Simulation summary

monoclinic Cl₂HTl (P2₁/m) by rev-vdW-DF2 -> G_Hill 3.57 GPa, polycrystalline Young's modulus (Hill) 9.36 GPa, Poisson's ratio (Voigt–Reuss–Hill average) 0.312
tetragonal Ni₄Zr₃ (I4/mmm) by MACE-MPA-0 (machine-learned potential) -> G_Hill 47.76 GPa, polycrystalline Young's modulus (Hill) 125.3 GPa, C11 164.5 GPa, C12 96.51 GPa, C13 82.85 GPa, C33 150.3 GPa
tetragonal FO₃ScSr₂ (P4/nmm) by SevenNet-l3i5 (machine-learned potential) -> G_Hill 41.29 GPa, polycrystalline Young's modulus (Hill) 107.9 GPa, C11 150.4 GPa, C12 64.82 GPa, C13 62.08 GPa, C33 157.9 GPa
cubic CoEuZn₃ (Pm-3m) by SevenNet-l3i5 (machine-learned potential) -> G_Hill 24.04 GPa, polycrystalline Young's modulus (Hill) 63.47 GPa, C11 146.4 GPa, C12 14.88 GPa, C44 10.33 GPa, Poisson's ratio (Voigt–Reuss–Hill average) 0.320
monoclinic Al₆As₅Sb (Pm) by MACE-MPA-0+D3(BJ) (machine-learned potential) -> G_Hill 32.78 GPa, polycrystalline Young's modulus (Hill) 86.94 GPa, Poisson's ratio (Voigt–Reuss–Hill average) 0.326, empirically predicted hardness HV 4.949 GPa, longitudinal wave speed cL in a polycrystal 5.732 km s⁻¹, transverse sound velocity vt of the polycrystalline aggregate 2.911 km s⁻¹
cubic H₆NaPbRh (F-43m) by MACE-MPA-0 (machine-learned potential) -> G_Hill 11.92 GPa, polycrystalline Young's modulus (Hill) 32.62 GPa, C11 66.72 GPa, C12 28.58 GPa, C44 8.62 GPa, Poisson's ratio (Voigt–Reuss–Hill average) 0.368
RuCo4Ni3 (Pmmm) by MACE-MPA-0 (machine-learned potential) -> G_Hill 117.7 GPa, polycrystalline Young's modulus (Hill) 300.3 GPa, Poisson's ratio (Voigt–Reuss–Hill average) 0.276, longitudinal wave speed cL in a polycrystal 6.377 km s⁻¹, transverse sound velocity vt of the polycrystalline aggregate 3.550 km s⁻¹, Debye characteristic temperature from elastic data 523.0 K
tetragonal CoCu₈MnPd₂ (I4mm) by MACE-MPA-0 (machine-learned potential) -> G_Hill 52.67 GPa, polycrystalline Young's modulus (Hill) 139.7 GPa, C11 183.5 GPa, C12 106.3 GPa, C13 120.2 GPa, C33 151.6 GPa
hexagonal Bi₂CaIn₂ (P6₃/mmc) by DFT-PBEsol -> G_Hill 17.49 GPa, polycrystalline Young's modulus (Hill) 45.14 GPa, C11 61.60 GPa, C12 24.52 GPa, C13 24.16 GPa, C33 55.05 GPa
rhombohedral Al₄AsIn₃Sb₆ (R3m) by PET-OMAD-S (machine-learned potential) -> G_Hill 25.29 GPa, polycrystalline Young's modulus (Hill) 64.64 GPa, C11 87.34 GPa, C12 31.66 GPa, C13 26.29 GPa, C33 93.98 GPa
rhombohedral AlInTe₂ (R-3m) by SevenNet-0 (machine-learned potential) -> G_Hill 17.21 GPa, polycrystalline Young's modulus (Hill) 43.83 GPa, C11 58.00 GPa, C12 15.80 GPa, C13 23.58 GPa, C33 47.89 GPa
monoclinic InN₈ScY₆ (P2/m) by PET-OMat-S (machine-learned potential) -> G_Hill 106.2 GPa, polycrystalline Young's modulus (Hill) 259.9 GPa, Poisson's ratio (Voigt–Reuss–Hill average) 0.224, longitudinal wave speed cL in a polycrystal 7.099 km s⁻¹, transverse sound velocity vt of the polycrystalline aggregate 4.234 km s⁻¹, Debye characteristic temperature from elastic data 577.4 K